## BaH4O2Br2 (C2/c), S substituting for O, 1 in 16
HSE06 results
calculated largest Eg near the Fermi energy: 5.593 eV
calculated energy gap between occupied and unoccupied states: 5.593 eV

## (100) monoclinic NbPd surface (No. 12), 18.1 Å film
HSE06 results
calculated band gap Eg: 0.00 eV

## orthorhombic BaTeI (No. 71)
HSE06 results
calculated band gap Eg: 1.78 eV

## (001) orthorhombic MgH₂OCl₂ surface (No. 62), 16.9 Å film
r2SCAN results
electron affinity χ: 3.25 eV

## monoclinic W₂S₃Te (No. 10)
r²SCAN+D3(BJ) results
average volume per atom: 19.8 Å^3/atom

## monoclinic Ni₇Al₃ (No. 12)
r2SCAN results
DOS near EF (about ±0.4 eV): 0.749 states/eV per atom

## (100) tetragonal BaMnIrAs₂ surface (No. 119), 7.9 Å film
PBEsol results
remark: not the ground state
DOS near EF (about ±0.2 eV): 0.424 states/eV per atom
largest atomic spin magnetic moment: 3.267 μB

## (100) tetragonal MgLaRhSi₂ surface (No. 119), 10.3 Å film
PBEsol results
DOS near EF (about ±0.2 eV): 0.624 states/eV per atom

## monoclinic V₂Pt₃S₃Se₇ (No. 8), freestanding sheet, 1 layer
r²SCAN+D3(BJ) results
energy of cleavage: 0.43 J/m^2

## hexagonal Nb₃S₄ (No. 176), Al on the Nb site, 1 in 12
LDA results
remark: doubtful: it includes the strain energy of another functional's geometry
substitution energy E_sub: 1.35 eV

## hexagonal Y₃CuGeS₇ (No. 173)
PBEsol results
calculated largest Eg near the Fermi energy: 1.692 eV
calculated energy gap between occupied and unoccupied states: 1.692 eV
experimental value: band gap = 2.12 eV (hexagonal, approximate)

## orthorhombic In₈PAs₆Sb (No. 25), neutral In vacancy (next to 2 As, 1 P and 1 Sb), 32-atom cell, from the pure elements
PET-MAD-S 1.6+D3(BJ) (machine-learned potential) results
formation energy: 2.77 eV